DFT results

PBEsol+SOC gives LaB2C in R-3m a calculated VBM–CBM gap of 0.0 eV.
PBEsol+D3(BJ) gives orthorhombic InAl4P2As3 in Imm2, orthorhombic an electron band mass of 0.38 mₑ.
HISS predicts that monoclinic AgNCO in P21/m, monoclinic has an electron band mass of 1.64 mₑ.
r²SCAN predicts that the (101) surface of ThFe2Ge2 in I4/mmm (3.8 Å film) (remark: doubtful: the reference from which the result counts may be unsound) has a γ_surf of 1.3 J m⁻².
HSE gives the orthorhombic beryllium silicon nitride(100) surface in Pna21, orthorhombic (5.0 Å film) an electron affinity of 2.2 eV.
MACE-MPA-0 (machine-learned potential) predicts that monoclinic Mn3FeBC3 in Pm, monoclinic (remark: doubtful: the cell and its end members may not have kept one structure) has a formation energy referenced to the Pm phases of Mn3FeB4 and Mn3FeC4 of 17.85 meV/atom.
r²SCAN predicts that Pb substituting for P in a sheet of LiAlP2S6 (1 in 8) (remark: doubtful: it includes the strain energy of another functional's geometry) has a substitution energy E_sub of 3.2 eV.
HSE12 predicts that the triclinic Sn2HgBi2(001) surface in P-1, triclinic (5.7 Å film) (remark: doubtful: it includes the strain energy of another functional's geometry) has a γ_surf of 0.5 J m⁻².
OFR2 predicts that orthorhombic AuIn3SnSb in Pmm2, orthorhombic has a near-Fermi-level density of states (DOS, window half-width ≈ 0.4 eV) of 0.508 states/eV per atom.
OFR2 predicts that Cd substituting for Mg (next to 6 Mg, 4 Sr and 2 Zn) in SrMg4Zn in Pmma (1 in 16) has a near-Fermi-level density of states (DOS, window half-width ≈ 0.4 eV) of 0.476 states/eV per atom.
GGA-PBEsol predicts that a thin (10-10)-oriented layer of MgCd2S3 (about 10 Å thick ({211} on the underlying cubic axes), with Mn for the outermost Cd) has a magnetization M of 0.6 Bohr magnetons per atom.
HSEsol predicts that monoclinic SnSeTe in C2, monoclinic has a threshold energy for strong absorption (10 per micrometer) of 1.290 eV, a power reflection coefficient at 589 nm of 56.02 %, an optical constant n at 589 nm of 4.022, a k (589 nm) of 3.370, an optical constant n at 193 nm of 1.296 and a k (193 nm) of 2.126.
optB86b-vdW predicts that Pt substituting for Ir in IrSn2 in Fm-3m (1 in 8) (remark: doubtful: it includes the strain energy of another functional's geometry) has a substitution energy E_sub of -0.7 eV.
GGA-PBEsol gives Rh2Co5 in R-3m a unit-cell edge length a of 2.558 Å and a length of lattice vector c of 42.90 Å.
r2SCAN+D3(BJ) gives TiSn4S2Se8 in P3m1 a unit-cell edge length a of 3.744 Å and a length of lattice vector c of 30.68 Å.
HSE predicts that the rhombohedral LaRhCuZn(11-20) surface in R3m, rhombohedral (6.4 Å film) (remark: doubtful: it includes the strain energy of another functional's geometry) has a γ_surf of 1.1 J m⁻².